Crystal & Case & Method & Remark & Result \\
\hline
reaction HfCp2Cl2* + SiH3* → HfCp2Cl* + SiH3Cl* on Si-terminated HfSi(210) (axes b < c < a) & - & optB88-vdW//rev-vdW-DF2 & this method puts whole depositions too far uphill & reaction energy with each species adsorbed separately 0.61 eV \\
the reaction HfH(NH2)CpCl* → HfH(NH2)Cl* + (Cp)* on Hf/N-terminated HfN(100) & - & optB88-vdW//rev-vdW-DF2 & this method puts whole depositions too far uphill & reaction energy with each species adsorbed separately 0.73 eV \\
dissociation of adsorbed H$_2$O to adsorbed OH and H on Rh(211) with 1.7 preadsorbed acetylacetonate ligands per nm² & 1.78 nm² cell, acac: acetylacetonate & rev-vdW-DF2 & not checked against measurements & reaction energy with each species adsorbed separately -0.25 eV \\
the reaction CCHCHC* → CHCHC* + C* on Ru(0001) precovered with 9.8 O per nm² & 1.02 nm² cell & rev-vdW-DF2 & not checked against measurements & reaction energy with each species adsorbed separately 1.39 eV \\
step CHOH* → CH* + OH* on the (001) surface of η2-CuAl (b < c < a) with Al/Cu termination & - & r2SCAN+rVV10//rev-vdW-DF2 & not checked against measurements & reaction energy with each species adsorbed separately -1.64 eV \\
the reaction AlH2F* → AlHF* + H* on Al-terminated NiAl(100) & - & r2SCAN+rVV10//rev-vdW-DF2 & this method puts whole depositions too far uphill & reaction energy with each species adsorbed separately -0.09 eV \\
surface reaction SiH$_3$N(CH$_3$)$_2$_ads → SiH$_2$N(CH$_3$)$_2$_ads + H_ads on NiSi(010) terminated by both Ni and Si atoms (axis convention b < a < c) & - & RPBE//rev-vdW-DF2 & not checked against measurements & reaction energy with each species adsorbed separately -0.72 eV \\
HCOOH* dissociation to HCOO* + H* on F/Mo(321) with 10.8 F atoms/nm² & supercell area of 1.11 nm² & rev-vdW-DF2 & not checked against measurements & reaction energy with each species adsorbed separately -0.56 eV \\
CH$_3$C* + O* → CH$_2$C* + OH* step on the (100) surface of Ir & - & rev-vdW-DF2 & not checked against measurements & reaction energy with each species adsorbed separately 0.07 eV \\
Si(110) whose top-layer Si atoms each carry one H & etch step (*Si)(*SiH)SiBr2 + Br(g) → (*SiH)SiBr3 + *Si• (Br• breaking the Si-Si back bond; once the site has reacted with 1 HBr), 1.25 nm² supercell & r2SCAN+rVV10 & not checked against measurements; without the halogen atom's spin-orbit coupling & reaction energy referenced to the separated reactants -2.78 eV \\
the reaction Al(CH3)2ClI* + Cu* → Al(CH3)ClI* + Cu(CH3)* on Al/Cu-terminated θ-CuAl2(101) & - & rev-vdW-DF2 & this method puts whole depositions too far uphill & reaction energy with each species adsorbed separately -0.10 eV \\
MgO(100) at zero adsorbate coverage & ligand transfer O* + POCl3 → O-POCl2* + Cl*, which hands Cl to a top Mg atom (originally bonded to 5 O), 1.41 nm² supercell & ωB97M-V//r2SCAN+rVV10 & not checked against measurements & reaction energy referenced to the separated reactants -1.86 eV \\
reaction Ni(CH2CHCH2)(Cp)* → Ni(Cp)* + CH2CHCH2* on Al-terminated Ni2Al3(10-11) & - & rev-vdW-DF2 & this method puts whole depositions too far uphill & reaction energy with each species adsorbed separately -3.51 eV \\
MgSiO$_3$ (amorphous) & reaction Mg-O + NH3 → Mg-NH2 + H-O of one molecule with one Mg-O bond, 3-bond average, typical sites & PBE0-D3(BJ) on r2SCAN+rVV10 geometries & the same calculation in r2SCAN+rVV10 missed its lab check on reaction energies; a learned potential made the glass; the search is unsure in glasses with a metal; at some sites the attacked bond doesn't fully break & Δ$_r$E relative to the infinitely separated molecule and glass, negative if exoergic 1.55 eV \\
hydrogen-covered InN(0001) & reaction In(CH3)3(g) + H* → In(CH3)2* + CH4(g) (exchange with a surface group; the molecule's C atom bonds to the surface group's H atom, and the rest of the molecule stays on the surface) at a surface In atom, H-covered to 0.75 monolayer, 1.30 nm² periodic surface cell & rev-vdW-DF2//r2SCAN+rVV10 & not checked against measurements; a carrier lies partly on the slab's underside; its electronic state is in doubt; other bonds change too; the product isn't quite the equation's & E$_{rxn}$ (separated products vs. separated reactants) -1.60 eV; product desorption energy 0.18 eV \\
SiO$_2$(101) (α-cristobalite, 4.9 single silanols/nm²) & reaction O-H* + O-SiH2(NEt2)* → (O)2SiH2* + HNEt2 (later ligand exchange; following O-H* + SiH2(NEt2)2 → O-SiH2(NEt2)* + HNEt2; the grafted Si is bonded to one O of the surface), cell area 1.63 nm² & r2SCAN+rVV10 & not checked against measurements & energy of the separated products relative to the initial state 0.27 eV; reaction energy to the adsorbed products, before desorption -0.01 eV; gaseous product desorption energy 0.28 eV \\